DFT results

* Pt1 Si2 Zr1 [Pmn2_1], (100) surface, 8.1 Å thick: LDA surface energy 1.46 J/m2
* cubic Laves phase YIr2, Ni at the Ir position (Ni(Ir)), 1 of 16 replaced: PET-OMat-S (machine-learned potential) substitution energy 0.39 eV
* YPtZn [I4mm], (110) surface, 12.4 Å film: revPBE computed band gap 0.00 eV
* Cu4 Ni1 [R-3m]: EAM (force field) volume 11.7 Å³/atom
* Ga2 N1 P1 [P3m1], (11-20) surface, 3.5 Å thick: PBEsol computed band gap 2.25 eV
* zinc-blende GaAs [F-43m], neutral As vacancy defect (v(As)), periodic cell with 32 atoms: PBEsol mean outward shift of the defect site's first shell of neighbours -0.266 Å, largest shift of a host atom 0.266 Å
* Ge3 S1 Se1 Te1 [P3m1], (11-20) surface, 7.9 Å thick: LDA ionization energy 4.96 eV
* Al1 Ga1 In1 O6 Y1 [R3], Sn at the In position (Sn(In)), 1 of 4 replaced: PBEsol lattice constant a 5.290 Å, lattice constant c 13.26 Å, mean distance from the doped site to its 6 nearest neighbours 2.241 Å, change in volume per atom 0.335 %
* InAl2N3 [Cm], Si substituting for In (site 1 of 2), 25% Si: LDA lattice constant a 11.73 Å, lattice constant b 3.181 Å, lattice constant c 7.573 Å, mean distance from the doped site to its 4 nearest neighbours 1.791 Å, change in volume per atom -3.098 %
* Ca2 Mn2 O8 Ti1 [C2/m]: PBEsol longitudinal speed of sound in a polycrystal 7.479 km/s, transverse speed of sound in a polycrystal 3.906 km/s, elastic Debye temperature 574.7 K
* BaSrSb6 [P4/mmm]: PBEsol density 6.882 g/cm³, mean distance to the nearest neighbour 3.412 Å, lattice constant a 4.826 Å, lattice constant c 9.900 Å, mean distance from Sb to its 12 nearest neighbours 3.442 Å
* Si3Ge2Sn [P3m1]: PBE (remark: doubtful: it includes the strain energy of another functional's geometry) formation energy 0.12 eV/atom
* AuIn4 [Ccce], (110) surface, 5.7 Å film: PBE mean distance to the nearest neighbour 2.837 Å, distance between the film's outermost nuclei 3.362 Å, shortest distance between two atoms 2.781 Å
* As1 Bi2 Cl3 Pb2 Sr2 [Cm]: PBE volume 32.7 Å³/atom
* Cl2 Ga1 [Pnna], (001) surface, 9.5 Å thick: HSE06@PBE computed band gap 4.86 eV
* half-Heusler ScNiSb [F-43m], Pb substituting for Sb, 1 in 8: LDA (remark: doubtful: it includes the strain energy of another functional's geometry) substitution energy 1.57 eV